{"formula": "a-InGaO (In:Ga = 1:2)", "case": "O atom (of a hydroxyl; neighbours Ga at 1.87 Å (which has 4 O), Ga at 1.88 Å (4 O); H at 1.089 Å; 1.09 Å from the defect) at interstitial H (charge -1; as a hydroxyl; nearest metals Ga at 2.4 Å, Ga at 2.4 Å, Ga at 2.5 Å, Ga at 2.7 Å and In at 2.9 Å)", "xc": "DFT (r2SCAN)", "remark": "such values missed their lab check; a learned potential made the glass; metals trap two of the electrons, and in HSE06 such forms are almost never as stable as charge +1; includes a lasting rearrangement of the glass", "quadrupole coupling C_Q of ¹⁷O [MHz]": 5.46, "field-gradient asymmetry η": 0.14}
{"formula": "V_S + 2H defect close to the a-HfO2/1L-WS2 interface", "case": "1.5 Å into the monolayer WS2 from interface 1", "xc": "r²SCAN+rVV10", "remark": "one site in one model; not checked against measurements", "binding energy (positive if bound) relative to 2 free H atoms (charge -1 before and after) [eV]": 5.09, "binding energy (positive if bound) relative to 2 free H atoms (charge -2 before and after) [eV]": 4.98, "binding energy (positive if bound) relative to 2 free H atoms (Fermi level at the CBM of monolayer WS2) [eV]": 5.09}
{"formula": "Al vacancy near the interface of pseudomorphic Al0.25Ga0.75N on GaN(0001)", "case": "6.1 Å into the Al0.25Ga0.75N from interface 2, the N face, (000-1), of GaN against Al0.25Ga0.75N, at a site bonded to 4 N", "xc": "HISS", "remark": "one site in one model; the same calculation in HSE06 missed its lab check", "transition level above valence band of GaN (0/-1) [eV]": 1.61, "transition level above valence band of GaN (-1/-2) [eV]": 2.16}
{"formula": "zinc-blende ZnS(110), with one H2S for each top Zn, a third of them split into SH and H", "case": "band of the wag of SH2 bonded to Zn (mixed with the rock of SH2 bonded to Zn; the higher in wavenumber of 2 such; 2 modes per cell) at the reacting site before the step S-H* + MoO2Cl2 → S-MoO2Cl* + HCl, 1.2 nm² cell", "xc": "r²SCAN+rVV10", "share of the named motion in the band [%]": 69}
{"formula": "a-InGaO (In:Ga = 3:1)", "case": "O atom (bonded to 1 In and 2 Ga at 1.84 to 2.12 Å), defect-free, quenched sample 6", "xc": "r²SCAN with semicore states", "remark": "such values missed their lab check; a learned potential made the glass", "quadrupole coupling C_Q of ¹⁷O [MHz]": 4.51}
{"formula": "α-cristobalite SiO2(101) surface with 4.9 single silanol groups/nm²", "case": "reaction Si-O-H* + SiH3(NiPr2) → Si-O-SiH3* + HNiPr2 (next cycle's ligand exchange; following O-H* + SiCl4 → O-SiCl3* + HCl and then O-SiCl3* + H2O → O-SiCl2(OH)* + HCl and then O-SiCl2(OH)* + H2O → O-SiCl(OH)2* + HCl and then O-SiCl(OH)2* + H2O → O-Si(OH)3* + HCl; the grafted Si is bonded to one O of the surface), 1.63 nm² cell", "xc": "HSE06-D3(BJ)//r²SCAN+rVV10 with a ωB97M-V cluster correction", "remark": "not checked against measurements; the by-product is still bonded", "reaction energy (from the separated reactants to the adsorbed products, before desorption) [eV]": -0.68, "desorption energy of the gaseous product [eV]": 0.03}
{"formula": "clean NiAl(110)", "case": "surface Al atom (bonded to 6 Ni and 4 Al, and to O of the adsorbate; 0.1 Å above the adsorbate-free surface's top heavy atom) beside intact adsorbed phenol, coverage 1.08 per nm²", "xc": "PBEsol ΔSCF on r²SCAN+rVV10 geometries", "remark": "its lab check passed, but had no case like this", "core-level Al 2p3/2 binding-energy shift (relative to the substrate's own line) [eV]": 0.31}
{"formula": "wurtzite AlN", "sg": "P63mc", "case": "interstitial N next to interstitial N, charge +2, Cs symmetry", "xc": "RPBE at r²SCAN's lattice", "bond length N-N (the shortest at the defect) [Å]": 1.285}
{"formula": "bare GaN(10-10)", "case": "band of the torsion of CH3 bonded to N (mixed with the skeletal bend at Ga bonded to four N; motion of the slab's own bonds; one mode per cell) at the reacting site after the step SiMe3(NMe2) → SiMe3* + NMe2*, 1.0 nm² cell", "xc": "r²SCAN+rVV10", "remark": "the product may have lower forms; less sure, as it couples to atoms that were held", "share of the named motion in the band [%]": 44}
{"formula": "a-GaZnO (Ga:Zn = 2:1)", "case": "O atom (bonded to 2 Ga and 1 Zn; 2.62 Å from the defect) at an O vacancy holding one H (charge -1; as H on metal; the missing O was bonded to 2 Ga and 1 Zn; nearest metals Ga at 1.4 Å, Zn at 1.8 Å, Ga at 2.2 Å, Ga at 3.1 Å and Ga at 3.2 Å)", "xc": "DFT (r2SCAN)", "remark": "not checked against measurements; a learned potential made the glass; metals trap two of the electrons; without the cell's charged background, about 0.2 eV higher per unit of positive charge; with the core hole its sign may differ", "initial-state O 1s binding-energy shift (relative to its element's mean in the defect-free film) [eV]": 0.03, "initial-state O 1s binding-energy shift (relative to the same atom without the defect) [eV]": 0.03}
{"formula": "2 added Cl at a regular Si-Si bond near the nitridated SiO2/Si(001) interface", "case": "1.2 Å into the Si from interface 1", "xc": "HISS", "remark": "one site in one model; shallow levels aren't counted; the passivant doesn't stay bonded at the defect; includes a wider rearrangement of the stack; the defect moves or rebonds away from this site", "stable charge with the Fermi level at the VBM of Si [e]": 2, "stable charge with the Fermi level at the CBM of Si [e]": -2}
{"formula": "hexagonal rhenium", "sg": "P6_3/mmc", "case": "freestanding 1.78-nm-thick (0001)-oriented thin film, 8 atomic layers", "xc": "DFT (r2SCAN)", "relaxed interlayer spacing (layers 1 and 2 from the top) [Å]": 2.081, "relaxed interlayer spacing (layers 2 and 3 from the top) [Å]": 2.327, "relaxed interlayer spacing (layers 3 and 4 from the top) [Å]": 2.152}
{"formula": "cubic gallium arsenide", "sg": "F-43m", "case": "Cd_Ga substitutional defect at a 30° Shockley partial with As core, Burgers vector 1/6⟨112⟩, line along ⟨110⟩, glide plane (111), core structure: glide set, with its core atoms paired along the line, one defect per 16.0 Å of line", "xc": "HSE06 on r²SCAN geometries", "remark": "the same calculation in r2SCAN missed its lab check in Si; includes the potential of a charged line, which depends on the cell", "binding energy to the dislocation (positive if they attract, Fermi level 0.12 eV above the valence band) [eV]": 0.57, "binding energy to the dislocation (positive if they attract, Fermi level 0.93 eV above the valence band) [eV]": 0.57}
{"formula": "PF3/RhSi(011) (MnP-type, b < a < c setting, Si-terminated) with 12.6 Si/nm² preadsorbed", "case": "1.58 nm² cell", "xc": "rev-vdW-DF2", "remark": "this method missed its lab check on clean surfaces; the search may have missed a lower arrangement of the layer", "adsorption energy (negative if bound) [eV]": -0.38, "change in adsorption energy from the clean surface (positive if weaker) [eV]": 0.79}
{"formula": "trigonal Al3Ni2", "sg": "P-3m1", "case": "one N atom captured by the Ni monovacancy, N next to 4 Al", "xc": "DFT (r2SCAN)", "shortest N-Al distance [Å]": 1.81, "distance of N from the nearest ideal Ni site (a vacated one) [Å]": 0.95}
{"formula": "the aqueous oxidation of the Ge-H bond of Ge(GeH3)2(OH)-H (a cluster model of germanium) by HO2⁻", "case": "3 further explicit waters, etchant at 1 mol/L, one-step oxidation", "xc": "ωB97M-V/SMD//B3LYP-D4", "remark": "this method missed its lab check; probably too high, as this functional overestimates saddles with a long O-O bond; ωB97M-V's barriers for Ge and SiGe are far above those from measured etch rates", "gas-phase electronic part of the Gibbs energy barrier at 25 °C [kJ/mol]": -13.3, "continuum solvation part of the Gibbs energy barrier at 25 °C [kJ/mol]": 76.8, "zero-point part of the Gibbs energy barrier at 25 °C [kJ/mol]": 0.1, "thermal enthalpy part of the Gibbs energy barrier at 25 °C [kJ/mol]": 1.2}